Formula & Symmetry & Case & Method & Remark & Result \\
\hline
Ga$_4$N$_2$AsSb & P$\bar{4}$m2 & - & WC & - & DOS within ~0.2 eV of E$_F$ 0.236 states/eV per atom \\
NiBa$_2$As$_2$ & I4/mmm & - & DFT (r2SCAN) & - & DOS within ~0.2 eV of E$_F$ 0.342 states/eV per atom; spin polarisation in the vicinity of the Fermi level -64.94 %; largest atomic spin magnetic moment 1.047 Bohr magnetons \\
TiAlO3 & No. 148 & +1.5% biaxial strain parallel to (0001) & mBEEF & - & DOS within ~0.2 eV of E$_F$ 0.409 states/eV per atom; spin polarisation in the vicinity of the Fermi level 100 %; largest atomic spin magnetic moment 0.922 Bohr magnetons \\
Sn$_5$Ir$_2$Ba & Immm & - & BEEF-vdW & - & DOS within ~0.2 eV of E$_F$ 0.417 states/eV per atom \\
Ir$_8$Zr & I4/mmm & - & DFT (LDA) & - & DOS within ~0.2 eV of E$_F$ 1.124 states/eV per atom \\
Sc$_2$PSe & Pmmn & (001) biaxial strain, ε = -0.75% & r2SCAN+SOC & - & DOS within ~0.2 eV of E$_F$ 0.322 states/eV per atom \\
Al$_2$Li$_5$Ca$_2$ & P4/mmm & - & DFT (r2SCAN) & doubtful & DOS within ~0.2 eV of E$_F$ 0.478 states/eV per atom \\
Sn$_2$CoPd$_2$Au & P3m1 & - & DFT-PBEsol & - & DOS within ~0.2 eV of E$_F$ 0.594 states/eV per atom; shear modulus (VRH average) 29.84 GPa; Young's modulus (Voigt–Reuss–Hill average) 84.23 GPa; elastic tensor component C$_{11}$ 226.8 GPa; elastic tensor component C$_{12}$ 150.9 GPa; elastic tensor component C$_{13}$ 118.9 GPa \\
TiV2C2 & Immm & - & LAK & - & DOS within ~0.2 eV of E$_F$ 0.377 states/eV per atom \\
Cu$_3$Mg$_5$ & Cmmm & - & DFT (LDA) & - & DOS within ~0.2 eV of E$_F$ 0.302 states/eV per atom \\
WCoNi2Al4 & P4/mmm & - & HSEsol & - & DOS within ~0.2 eV of E$_F$ 0.200 states/eV per atom; spin polarisation in the vicinity of the Fermi level 26.99 %; largest atomic spin magnetic moment 1.707 Bohr magnetons \\
GdWO4 & Cmmm & - & DFT (r2SCAN) & - & DOS within ~0.2 eV of E$_F$ 0.405 states/eV per atom; spin polarisation in the vicinity of the Fermi level -1.48 %; largest atomic spin magnetic moment 6.741 Bohr magnetons \\
GaRh$_4$Ge$_3$ & R3 & at the lattice parameters of Fe$_4$GaGe$_3$ & DFT-PBEsol & - & DOS within ~0.2 eV of E$_F$ 0.495 states/eV per atom \\
Ga$_2$Ru$_3$Mo$_3$ & R3m & (0001) biaxial strain, ε = +1% & DFT-PBEsol & - & DOS within ~0.2 eV of E$_F$ 0.496 states/eV per atom; E(ε) − E(0) 3.522 meV per atom; average in-plane stress (tensile positive) 3.937 GPa \\
Al$_3$Ir$_2$ & P6$_3$/mmc & 6 GPa & LAK & - & DOS within ~0.2 eV of E$_F$ 0.318 states/eV per atom \\
Rb2Al2PbSn & P4mm & on the lattice of Rb2In2PbSn & hybrid DFT (HSE06) & doubtful & DOS within ~0.2 eV of E$_F$ 0.310 states/eV per atom \\
GaIn$_3$Te$_4$ & Pmmm & -1.6% uniaxial deformation along [010] & DFT (r2SCAN) & - & DOS within ~0.2 eV of E$_F$ 0.416 states/eV per atom; E(ε) − E(0) 1.701 meV per atom; longitudinal stress in uniaxial tension (+) or compression (−) -1.285 GPa \\
1T-niobium diselenide & - & +2.4% [11$\bar{2}$0] uniaxial strain, lateral dimensions fixed & rVV10 & - & DOS within ~0.2 eV of E$_F$ 0.685 states/eV per atom; average electron speed at the Fermi level 4.000 10⁵ m/s; E(ε) − E(0) 4.709 meV per atom; longitudinal stress in uniaxial tension (+) or compression (−) 2.636 GPa \\
InTlSe & C2/m & +1.5% biaxial (001) strain at constant perpendicular cell length & DFT (r2SCAN) & - & DOS within ~0.2 eV of E$_F$ 0.134 states/eV per atom \\
InFe$_3$ & P6$_3$/mmc & spin-parallel state & DFT-PBEsol & - & DOS within ~0.2 eV of E$_F$ 0.611 states/eV per atom; spin polarisation in the vicinity of the Fermi level -39.44 %; largest atomic spin magnetic moment 2.244 Bohr magnetons \\
Cu$_3$V & Fm$\bar{3}$m & - & PBEsol+SOC & - & DOS within ~0.2 eV of E$_F$ 0.553 states/eV per atom \\
CrMo$_2$W$_2$N$_5$ & P3m1 & +0.75% uniaxial deformation along [0001] & DFT (LDA) & - & DOS within ~0.2 eV of E$_F$ 0.648 states/eV per atom \\
tin ditelluride & P6$_3$mc & +3% [0001] uniaxial strain, lateral dimensions fixed & r2SCAN+D3(BJ) & - & DOS within ~0.2 eV of E$_F$ 0.359 states/eV per atom; E(ε) − E(0) 1.764 meV per atom; longitudinal stress in uniaxial tension (+) or compression (−) 0.565 GPa \\
Ni$_6$Pd & R$\bar{3}$m & - & DFT (r2SCAN) & - & DOS within ~0.2 eV of E$_F$ 1.277 states/eV per atom; spin polarisation in the vicinity of the Fermi level -75.94 %; largest atomic spin magnetic moment 0.812 Bohr magnetons \\
MoSnPtS$_6$ & P3m1 & - & MS-PBEl & - & DOS within ~0.2 eV of E$_F$ 0.171 states/eV per atom \\
Zr2TiCu3 & P4/mmm & - & optPBE-vdW & - & DOS within ~0.2 eV of E$_F$ 1.309 states/eV per atom; spin polarisation in the vicinity of the Fermi level 0.10 %; largest atomic spin magnetic moment 0.291 Bohr magnetons \\
Al$_5$Cu$_3$NiIr & P4mm & - & DFT-PBEsol & - & DOS within ~0.2 eV of E$_F$ 0.303 states/eV per atom; elastic tensor component C$_{12}$ 135.8 GPa; elastic tensor component C$_{44}$ 110.8 GPa \\
Ca2Ir4InGe3 & P-4m2 & - & r2SCAN+SOC & - & DOS within ~0.2 eV of E$_F$ 0.430 states/eV per atom \\
AlPtTi & P6$_3$/mmc & - & DFT (LDA) & - & DOS within ~0.2 eV of E$_F$ 0.681 states/eV per atom \\
CaCu5-type LaNi5 & P6/mmm & +3.38% shear strain between [0001] and [11-20] & DFT-PBEsol & - & DOS within ~0.2 eV of E$_F$ 1.063 states/eV per atom; spin polarisation in the vicinity of the Fermi level -21.39 %; largest atomic spin magnetic moment 0.306 Bohr magnetons; E(ε) − E(0) 3.416 meV per atom; shear stress component 2.383 GPa \\
CoTa & Pm$\bar{3}$m & (001) biaxial strain, ε = -2% & hybrid DFT (HSE06) & not the ground state & DOS within ~0.2 eV of E$_F$ 0.208 states/eV per atom; spin polarisation in the vicinity of the Fermi level 25.82 %; largest atomic spin magnetic moment 1.860 Bohr magnetons \\
AuFe$_4$Mo & F$\bar{4}$3m & - & DFT (LDA) & doubtful & DOS within ~0.2 eV of E$_F$ 0.990 states/eV per atom; spin polarisation in the vicinity of the Fermi level -30.21 %; largest atomic spin magnetic moment 1.530 Bohr magnetons \\